{"formula": "beta-gallium sesquioxide", "case": "Ca_Ga–Va_O pair, charge +2, spin 1/2, on the Ga site with 4 O at a mean 1.84 Å and the O site with 3 Ga at a mean 1.91 Å, about C1 symmetry, nucleus: Ga with 4 O at 1.82 to 1.85 Å, 3.33 Å from the atom with the most spin", "xc": "PBEsol on HSE06 geometries", "remark": "the isotropic part lacks core polarization", "isotropic hyperfine parameter a(⁶⁹Ga) [MHz]": -21.6, "Ga-69 dipolar hyperfine constant A_dip (A∥ = A_iso + 2A_dip) [MHz]": 0.69}
{"formula": "Co", "sg": "P63/mmc", "case": "free-standing 1.19 nm diameter [10-10] nanowire, 46 atoms per repeat", "xc": "DFT (PBEsol)", "remark": "not checked against measurements", "formation energy per atom relative to the parent bulk crystal at 0 K [eV atom⁻¹]": 0.657, "energy relative to bulk, normalised to the nominal surface area (T = 0 K) [J/m^2]": 3.04}
{"formula": "subsurface O migration toward the (0001) surface of Ti", "case": "1.9 O nm⁻², initial state: lowest-energy site 2.15–4.3 Å deep, final state: lowest-energy site ≤ 2.15 Å deep", "xc": "BEEF-vdW on rescaled rev-vdW-DF2 geometries", "remark": "the same calculation in rev-vdW-DF2 missed its lab check; magnetic, but relaxed without spin; a lower route may have been missed", "overall activation barrier E_a (not ZPE-corrected) [eV]": 2.09}
{"formula": "clean RuAl(110) surface", "case": "Cl atom (bonded to Al and 2 Ru of the surface) of reacted TaCl5 (split into Cl4Ta (on Al and Ru) and Cl (on Al and Ru)), surface coverage 1.00 nm⁻²", "xc": "RPBE ΔSCF on r²SCAN+rVV10 geometries", "remark": "not checked against measurements; other products may be lower", "ΔE_B(Cl 2p3/2) + Φ(adsorbate-free surface), relative to the average over 5 Cl bonded to Ta in gaseous TaCl5 [eV]": -2.35}
{"formula": "a 6-atom Mg cluster on Ta(110)", "case": "lowest form found, unreacted with the surface", "xc": "RPBE", "remark": "the same calculation in r2SCAN+rVV10 missed its lab check; a larger cell may hold a lower, longer shape", "energy released per atom when isolated adatoms aggregate into the cluster (positive if exothermic) [eV]": 0.00, "energy to remove one atom from the cluster as an isolated adatom [eV]": 0.02, "formation energy per atom with respect to bulk metal [eV]": -0.38, "average binding energy per atom of the supported cluster, free-atom reference (positive = bound) [eV]": 1.72, "reaction energy for dissociation into adsorbed fragments of 4 and 2 atoms [eV]": 0.10, "reaction energy for dissociation into adsorbed fragments of 3 and 3 atoms [eV]": 0.15}
{"formula": "antiferrodistortive strontium titanium trioxide", "case": "Al_Ti–H_i pair, q = 0", "xc": "r2SCAN meta-GGA", "remark": "such values missed their lab check", "defect-induced change in the 1s binding energy of one oxygen atom 1.1 Å from the center of the defect (initial-state model, relative to the perfect crystal) [eV]": 1.08, "defect-induced change in the 1s binding energy of one oxygen atom 1.7 Å from the center of the defect (initial-state model, relative to the perfect crystal) [eV]": -0.12, "initial-state contribution to the O 1s XPS binding-energy shift from the pristine crystal, averaged over 2 atoms 2.2 Å from the defect centre [eV]": -0.19, "defect-induced change in the 1s binding energy of one oxygen atom 2.6 Å from the center of the defect (initial-state model, relative to the perfect crystal) [eV]": -0.15, "defect-induced change in the 1s binding energy of one oxygen atom 2.9 Å from the center of the defect (initial-state model, relative to the perfect crystal) [eV]": -0.14, "defect-induced change in the 1s binding energy of one oxygen atom 3.1 Å from the center of the defect (initial-state model, relative to the perfect crystal) [eV]": 0.05}
{"formula": "3C-carborundum", "sg": "F-43m", "case": "point defect Mn_Si, 3C polytype, charge -1, spin 2, about Cs symmetry, nucleus: C with 3 Si at 1.82 to 1.85 Å and 1 Mn at 2.02 Å, 2.02 Å from the atom with the most spin", "xc": "PBEsol on HSE06 geometries", "isotropic HFCC for ¹³C [MHz]": -7.04, "b(¹³C) (where A∥ = a + 2b) [MHz]": -0.90, "spin-up minus spin-down electron count in the atom's Voronoi cell [electrons]": 0.027}
{"formula": "H-saturated Si0.5Ge0.5(100)-(2×1) with one H per dimerized surface atom", "case": "band of the Hf-N stretch of N bonded to two C and Hf (mixed with the rock of CH3 bonded to C; 2 modes per cell) at the reacting site after the step Si-H* + Hf(NEtMe)4 → Si-Hf(NEtMe)3* + HNEtMe, slab model with a cell area of 1.2 nm²", "xc": "DFT (PBEsol)", "remark": "one random arrangement of the alloy; the product may have lower forms", "intensity-weighted average harmonic wavenumber [cm-1]": 571}
{"formula": "Si2Cl6* → 2 SiCl3* step on the Si-terminated Mo3Si(110) surface at a precoverage of 3.0 PF3 per nm²", "case": "periodic surface cell of 1.35 square nanometres", "xc": "RPBE//rev-vdW-DF2", "remark": "the layer rearranges into a higher form than its reference, and a lower one may exist; only an estimate, as no saddle converged; it binds differently on the clean surface; the clean surface's value is doubtful", "ΔE_a,app (covered − clean), with gas-phase reference states [eV]": 1.32}
{"formula": "a (111) superlattice of rock-salt MgO and ZnO", "case": "1 and 1 cation planes in turn, stress-free, space group R-3m, pseudocubic axes a ≤ b ≤ c, single domain at 0 K and fixed strain", "xc": "DFT-LDA", "remark": "not checked against measurements; r2SCAN+rVV10 misses the rise in permittivity seen in real (Be,Mg)O films", "smallest principal static dielectric constant ε_s,min": 13.6, "intermediate principal static dielectric constant": 16.1, "static dielectric constant κ along the highest-permittivity principal axis": 16.1}
{"formula": "initially clean monoclinic HfO2(-111) with 6.9 S per nm² substituted for O", "case": "recoil ejection of Hf from the surface, kick along the outward normal to the Hf atom, which has 5 Hf-S bonds to the surface and lies 1.21 Å below the highest atom, 1.31 nm² cell at 0 K, one trajectory after a recoil of 16.09 eV, the departing fragment being the kicked atoms with any ligands that hung on them, less any that have broken away", "xc": "r²SCAN molecular dynamics", "fragment rise at 13.99 fs [Å]": 0.57, "fragment rise at 25.63 fs [Å]": 1.02, "fragment rise at 40.42 fs [Å]": 1.56, "fragment rise at 53.45 fs [Å]": 2.00, "fragment rise at 70.38 fs [Å]": 2.54, "fragment rise at 88.38 fs [Å]": 3.04}
{"formula": "HfN(110)/Pca2_1-Hf0.5Zr0.5O2(001)/HfN(110) heterostructure under short-circuit boundary conditions", "case": "d = 8 cation planes, ordered cation sublattice, B1-phase HfN strained to be commensurate with the film, one domain, abrupt junctions, P referred to the cubic fluorite parent phase", "xc": "PBEsol on r²SCAN+rVV10 geometries", "remark": "the same calculation in r2SCAN+rVV10 missed its lab check; the electrode is strained by up to 5.1%; a band edge may be pinned at the Fermi level; electrons in the film probably pin an interface's barrier; includes any change in the interface's bonding", "n-type Schottky barrier for P away from the electrode relative to P toward it [eV]": 0.55}
{"formula": "GaAlAs2:Mg (P-4m2, 12.5% of Al sites, [Mg] = 1.4×10²¹ cm⁻³)", "case": "ordered alloy, periodically repeated neutral dopants, lattice constants fixed at the undoped r2SCAN values, no SOC", "xc": "HSE06 on r²SCAN geometries", "remark": "this method missed its lab check", "calculated doping-induced band gap change between the host-like band edges [eV]": -0.058}
{"formula": "gas-to-solid reaction forming one ZrSi2(s) from ZrI4(g) and 4 SiH3N(CH3)2(g), with 4 CH3NCH2(g), 2 SiI2(g) and 8 H2(g) as by-products", "xc": "optB88-vdW//rev-vdW-DF2", "remark": "this method missed its lab check, putting depositions too far uphill", "reaction energy (electronic) [eV]": 8.85, "Gibbs free energy change at 200 °C for gaseous reactants and products each at 1 bar [eV]": 2.40, "Gibbs free energy change at 300 °C for gaseous reactants and products each at 1 bar [eV]": 1.27, "Gibbs free energy change at 400 °C for gaseous reactants and products each at 1 bar [eV]": 0.13}
{"formula": "the reaction CH3Cl* → CH3* + Cl* on Si-terminated Mo5Si3(110)", "xc": "r²SCAN+rVV10//rev-vdW-DF2", "remark": "not checked against measurements", "reaction energy for separately adsorbed reactants and products [eV]": -2.00}
{"formula": "corundum (aluminum(III) oxide)", "case": "point defect Al_i, total magnetization (μB): 1 for q = +2, 0 for q = +1", "xc": "r²SCAN + one-dimensional multiphonon theory with HSE06 coupling", "remark": "one charge is never the lowest (negative U); near or past the s-wave limit, so it only shows fast capture; such values missed their lab check badly, and real capture can be far faster", "direct multiphonon electron capture cross-section at 300 K, charge state +2 [cm²]": 3.5e-12}
{"formula": "gallium zinc oxide (amorphous, 2 Ga per 1 Zn)", "case": "Ga atom (bonded to 4 O; 3.68 Å from the defect) at interstitial H (charge +1; as a hydroxyl; nearest metals Ga at 2.3 Å, Ga at 2.6 Å, Ga at 2.7 Å, Ga at 3.1 Å and Ga at 3.3 Å)", "xc": "HSE06 on r²SCAN geometries", "remark": "such values missed their lab check; a learned potential made the glass; includes a lasting rearrangement of the glass", "C_Q(⁷¹Ga) [MHz]": -12.1}
{"formula": "hydrolysis of the Si–N bond in the silicon nitride cluster model Si(NH2)2(OH)-NH2 by water in aqueous solution", "case": "3 further explicit waters, in pure water, a second alternative to the lowest path found, associative path", "xc": "PBE0-D3(BJ)/SMD//B3LYP-D4", "remark": "this method missed its lab check; ωB97M-V's Si-N barriers are far below those from measured etch rates", "effective activation Gibbs energy at 25 °C (maximum rise above the lowest preceding minimum, reactants included) [kJ/mol]": 55.7}
{"formula": "amorphous In-Ga-Zn oxide (In:Ga:Zn = 1:3:2)", "case": "O atom (of a hydroxyl; neighbours Zn at 2.00 Å (which has 4 O), Ga at 2.14 Å (5 O), In at 2.46 Å (6 O); H at 0.970 Å; 0.97 Å from the defect) at interstitial H (charge -1; as a hydroxyl; nearest metals Zn at 2.7 Å, Ga at 2.7 Å, Ga at 2.9 Å, In at 2.9 Å and Ga at 3.2 Å)", "xc": "r2SCAN meta-GGA", "remark": "not checked against measurements; a learned potential made the glass; metals trap two of the electrons, and in HSE06 such forms are almost never as stable as charge +1; without the cell's charged background, about 0.2 eV higher per unit of positive charge; with the core hole its sign may differ", "O 1s binding energy shift in the initial-state approximation, relative to the O mean in the pristine film [eV]": 0.50, "O 1s binding energy shift without final-state effects, relative to the same atom in the absence of the defect [eV]": 0.49}
{"formula": "polar orthorhombic zirconium(IV) oxide", "case": "point defect Cr_i", "xc": "DD-RSH-CAM", "remark": "this charge state isn't settled", "minimum Cr–O interatomic distance in charge state -1 [Å]": 1.95, "minimum Cr–O interatomic distance in charge state -2 [Å]": 1.98}
{"formula": "step ZrHI3* + H* -> ZrI3* + H2* over Al-terminated D0₂₃ ZrAl3(110)", "xc": "RPBE//rev-vdW-DF2", "remark": "this method puts whole depositions too far uphill", "reaction energy for separately adsorbed reactants and products [eV]": 0.75}
{"formula": "Ru2Al3", "sg": "I4/mmm", "case": "migration of the S interstitial, rate-limiting transition state for 3D diffusion, S with 2 Al and 3 Ru neighbors", "xc": "r2SCAN meta-GGA", "remark": "rough, from a coarse k-mesh", "relaxation volume ΔV_rel [Å³]": 24.0}
{"formula": "Ti2CN", "sg": "I41/amd", "case": "B trapped at a vacancy of N", "xc": "r2SCAN meta-GGA", "remark": "not checked against measurements", "log₁₀ c_v for 50% B trapping at 100 °C (c_v in vacancies per host atom)": -52.0, "log₁₀ c_v for 50% B trapping at 400 °C (c_v in vacancies per host atom)": -29.0, "log₁₀ c_v for 50% B trapping at 800 °C (c_v in vacancies per host atom)": -18.4}
{"formula": "indium gallium oxide (amorphous, 3 In per 1 Ga)", "case": "O atom (bonded to 3 In; 2.20 Å from the defect) at an O vacancy (charge +2; the missing O was bonded to 3 In and 1 Ga; nearest metals In at 2.2 Å, Ga at 2.2 Å, In at 2.3 Å, In at 2.5 Å and In at 3.3 Å)", "xc": "HSE06 on r²SCAN geometries", "remark": "such values missed their lab check; a learned potential made the glass; the structure isn't a minimum in HSE06", "¹⁷O quadrupole coupling constant (C_Q) [MHz]": 3.68}
{"formula": "[Ru(HSO4)(H2O)5]⁺(aq)", "case": "octahedral, singlet, ligand bound by 1 sulfuryl O, protonated at sulfuryl O; ligand, in any protonation state: sulfate", "xc": "B3LYP-D4/C-PCM with 12 explicit outer waters", "mean Ru–O(sulfuryl) bond length [Å]": 2.137, "average ruthenium–water bond length [Å]": 2.145, "H-bond count with outer waters (solute as donor)": 10, "total number of HBs accepted from the outer solvating waters": 4}
{"formula": "Si diffusion along the Σ13 (431)[-111] symmetric tilt grain boundary in bcc Mo", "xc": "r2SCAN meta-GGA", "remark": "this method missed its lab check", "E_m of the Si–vacancy complex on Mo sites, ∥ [-111] [eV]": 1.09, "E_m of the Si–vacancy complex on Mo sites, ∥ [2-57] [eV]": 1.52, "E_m(Si_i) along [-111], interstitial or interstitialcy [eV]": 0.80, "E_m(Si_i) along [2-57], interstitial or interstitialcy [eV]": 2.72}
{"formula": "copper", "sg": "Fm-3m", "case": "pair of substitutional cobalt atoms on the Cu sublattice, 108 atoms in the defect-free supercell", "xc": "RPBE on rescaled r²SCAN geometries", "remark": "the same calculation in r2SCAN missed its lab check on indium's pairs in Cu and Ag", "E_bind for the most energetically favourable geometry found (positive if bound) [eV]": 0.175}
{"formula": "CH3CH2I adsorbed on Ru(0001) precovered with 1.3 PhEt per nm²", "case": "1.59 nm² cell, PhEt: ethylbenzene", "xc": "rev-vdW-DF2", "minimum adsorbate–surface I–Ru distance [Å]": 2.71, "length of the longest C-H bond within the adsorbed species [Å]": 1.11, "intramolecular C–C bond length of the adsorbed species [Å]": 1.50, "adsorbate C–I bond length [Å]": 2.30}
{"formula": "indium zinc oxide (amorphous, 2 In per 1 Zn)", "case": "O atom (bonded to 2 In and 2 Zn; 3.33 Å from the defect) at interstitial H (charge -1; as H on metal; nearest metals In at 1.9 Å, In at 2.0 Å, Zn at 2.5 Å, Zn at 2.8 Å and In at 3.0 Å)", "xc": "HSE06 on r²SCAN geometries", "remark": "such values missed their lab check; a learned potential made the glass; usually not the lowest form at this charge", "¹⁷O quadrupole coupling constant (C_Q) [MHz]": 2.58}
{"formula": "the aqueous cleavage of the Si-O bond of Si(OH)2-O in the ring Si(OH)2O(Si(OH)2O) (a cluster model of strained SiO2) by HF with H3O⁺", "case": "3 further explicit waters, etchant at 1 mol/L, its parts already together, associative path", "xc": "LC-ωPBE-D3(BJ)/SMD//B3LYP-D4", "remark": "this method missed its lab check", "free energy ΔG of the reaction intermediate referenced to infinitely separated reactants (adduct, 25 °C) [kJ/mol]": -7.5}
{"formula": "H2 on the Rh(111) surface at a hexafluoroacetylacetonate precoverage of 1.9 nm⁻²", "case": "1.57 nm² cell, hfac: hexafluoroacetylacetonate", "xc": "RPBE//rev-vdW-DF2", "remark": "the same calculation in rev-vdW-DF2 missed its lab check on clean surfaces", "adsorption energy, with more negative values meaning stronger binding [eV]": -0.03}
{"formula": "Pca2₁ HfO2 with 6.25% Y on cation sites, compensated by vacancies on 1.56% of O sites", "case": "epitaxial constraint: polar phase (111), biaxial strain -1%, orientation of lowest energy for this phase, 1 SQS, Hf30Y2O63", "xc": "r²SCAN+rVV10", "remark": "not checked against measurements", "short lattice constant of the pseudocubic cell [Å]": 5.028, "intermediate axis length of the pseudocubic unit cell [Å]": 5.055, "pseudocubic long-axis length [Å]": 5.218}